{"formula": "splitting of the Si–O linkage of Si(NHSiH₃)(OSiH₃)(OH)-OSiH₃ (a molecular model of silicon oxynitride) by the HF₂⁻ anion in aqueous media", "case": "extra explicit waters: 3, etchant: 1 M, mechanism: associative", "xc": "r²SCAN-D4/SMD//B3LYP-D4", "remark": "this method missed its lab check", "ΔG(separated reactants → reactant complex) at 25 °C [kJ/mol]": 9.0, "G_rel of the 1st TS (forming Si–F bond, 25 °C, zero at separated reactants) [kJ/mol]": 35.1, "Gibbs energy change from the separated reactants to the first intermediate (adduct) at 25 °C [kJ/mol]": 24.1, "ΔG of the second intermediate vs. separated reactants (adduct, 25 °C) [kJ/mol]": 23.2, "Gibbs free energy of TS3 (Si-O bond cleavage) relative to the separated reactants at 25 °C [kJ/mol]": 38.6, "ΔG of the product complex vs. separated reactants (25 °C) [kJ/mol]": 9.3}
{"formula": "aqueous cleavage of the Si-Si bond of Si(OSiH3)(SiH3)(OH)-SiH3 (a cluster model of silicon with oxygen) by OH⁻", "case": "extra explicit waters: 3, etchant: 1 M, mechanism: associative", "xc": "ωB97M-V/C-PCM//B3LYP-D4", "remark": "this method missed its lab check", "ΔG(separated reactants → reactant complex) at 25 °C [kJ/mol]": -19.2, "G(TS1) − G(separated reactants) for Si–O bond formation with H transfer at 25 °C [kJ/mol]": 28.4, "Gibbs energy change from the separated reactants to the first intermediate (adduct) at 25 °C [kJ/mol]": -2.9, "ΔG(TS2, Si–Si cleavage) vs. separated reactants at 25 °C [kJ/mol]": -5.4, "Gibbs free energy of the second intermediate (bond cleaved, new group on the central atom) relative to the separated reactants at 25 °C [kJ/mol]": -32.2, "ΔG‡ for H transfer via TS3 measured from the separated reactants at 25 °C [kJ/mol]": -25.1}
{"formula": "reaction SiHF₂-SiH₃ + HF₂⁻ (Si-Si cleavage, aqueous, Si cluster model)", "case": "extra explicit waters: 3, etchant: 1 M, mechanism: associative", "xc": "r²SCAN-D4/SMD//B3LYP-D4", "remark": "this method missed its lab check", "ΔG(separated reactants → reactant complex) at 25 °C [kJ/mol]": 14.3, "G_rel of the 1st TS (forming Si–F bond, 25 °C, zero at separated reactants) [kJ/mol]": 16.3, "Gibbs energy change from the separated reactants to the first intermediate (adduct) at 25 °C [kJ/mol]": -9.1, "ΔG‡ of TS2 (Si–F bond making with H transfer, 25 °C) measured from the separated reactants [kJ/mol]": 20.4, "ΔG of the second intermediate vs. separated reactants (adduct, 25 °C) [kJ/mol]": 18.0, "Gibbs energy of the third transition state relative to the separated reactants (Si-Si breaks, 25 °C) [kJ/mol]": 47.0}
{"formula": "the aqueous cleavage of the Sn-N bond of Sn(OH)3-NHSn(OH)3 (a cluster model of the oxidised surface of a nitride of Sn) by HF", "case": "3 further explicit waters, etchant at 1 mol/L, a path on which the metal first binds the new group", "xc": "LC-ωPBE-D3(BJ)/SMD//B3LYP-D4", "remark": "this method missed its lab check; includes the metal's uptake of water; the metal may hold too few waters; forms with a further bridge, which can be much lower, were left out", "ΔG(separated reactants → reactant complex) at 25 °C [kJ/mol]": -83.8, "ΔG(separated reactants → TS1) at 25 °C for Sn–O cleavage with Sn–F formation and H transfer [kJ/mol]": -63.8, "free energy at 25 °C of the intermediate with the bond unbroken and a new non-aqua ligand on the metal centre, relative to the isolated reactants [kJ/mol]": -112.1, "Gibbs energy of the Sn–N cleavage transition state (TS2) at 25 °C measured from the reactants at infinite separation [kJ/mol]": -54.7, "ΔG of the product complex vs. separated reactants (25 °C) [kJ/mol]": -113.9}
{"formula": "aqueous Sn-O scission with HF₂⁻ as the etching species (Sn(OH)₃-OSn(OH)₃ cluster for SnO₂)", "case": "3 additional explicit water molecules, 1 M etchant, pathway in which the metal first binds the incoming group", "xc": "r²SCAN-D4/SMD//B3LYP-D4", "remark": "this method missed its lab check; includes the metal's uptake of water; the metal may hold too few waters; forms with a further bridge, which can be much lower, were left out", "ΔG(separated reactants → reactant complex) at 25 °C [kJ/mol]": -63.5, "G(TS1) − G(separated reactants) for Sn–F bond formation with H transfer at 25 °C [kJ/mol]": -53.1, "Gibbs free energy of the first intermediate (bond intact, new non-water ligand on the metal) relative to the separated reactants at 25 °C [kJ/mol]": -103.6, "ΔG‡ of TS2 (Sn–F bond making with H transfer, 25 °C) measured from the separated reactants [kJ/mol]": -67.4, "ΔG(IM2) relative to isolated reactants (bond unbroken, new metal-bound group other than H₂O, T = 25 °C) [kJ/mol]": -134.4, "Gibbs free energy of TS3 (Sn-O bond cleavage) relative to the separated reactants at 25 °C [kJ/mol]": -89.2}
{"formula": "aqueous cleavage of the Si-C bond of Si(OH)3-C≡CH (a cluster model of a low-k film, as made or after a plasma) by F⁻", "case": "extra explicit waters: 3, etchant: 1 M, mechanism: associative", "xc": "DLPNO-CCSD(T)/CBS//B3LYP-D4 plus ωB97M-V/SMD solvation", "remark": "this method missed its lab check", "ΔG(separated reactants → reactant complex) at 25 °C [kJ/mol]": 12.3, "G_rel of the 1st TS (forming Si–F bond, 25 °C, zero at separated reactants) [kJ/mol]": 33.5, "Gibbs energy change from the separated reactants to the first intermediate (adduct) at 25 °C [kJ/mol]": 13.4, "Gibbs energy of the second transition state relative to the separated reactants (Si-C breaks, 25 °C) [kJ/mol]": 53.5, "Gibbs free energy of the second intermediate (bond cleaved, new group on the central atom) relative to the separated reactants at 25 °C [kJ/mol]": 26.2, "TS3 Gibbs energy vs. free reactants (2 H transfers, 25 °C) [kJ/mol]": 40.1}
{"formula": "the aqueous cleavage of the Si-Cl bond of SiH(SiH3)2-Cl (a cluster model of silicon after a halogen's etch) by acid hydrolysis with H3O⁺", "case": "3 further explicit waters, etchant at 1 mol/L, direct path with no adduct", "xc": "r²SCAN-D4/SMD//B3LYP-D4", "remark": "this method missed its lab check; probably too high, as the hydronium must stay beside the bond", "ΔG(separated reactants → reactant complex) at 25 °C [kJ/mol]": 36.7, "ΔG_TS vs. isolated reactants (Si–O formation + Si–Cl scission, T = 25 °C) [kJ/mol]": 105.4, "ΔG of the product complex vs. separated reactants (25 °C) [kJ/mol]": 51.9}
{"formula": "aqueous cleavage of the Zn-O bond of Zn(OH)(H2O)2-OSn(OH)3 (a cluster model of an oxide of In, Ga, Zn or Sn, such as IGZO or ITO) by acid hydrolysis with H3O⁺", "case": "1 M etchant, +3 explicit H2O, hydrolytic cleavage", "xc": "LC-ωPBE-D3(BJ)/SMD//B3LYP-D4", "remark": "this method missed its lab check; a structure keeps a stray imaginary mode; includes the metal's uptake of water; the metal may hold too few waters; forms with a further bridge, which can be much lower, were left out", "ΔG(separated reactants → reactant complex) at 25 °C [kJ/mol]": -119.9}